1. AlInN₁₀Sc₆Y₂ (P1): DFT-HSE06 (remark: doubtful: it includes the strain energy of another functional's geometry) energy relative to the composition-weighted average of YSc₃InN₅ and YSc₃AlN₅ in their Cm forms 5.189 meV per atom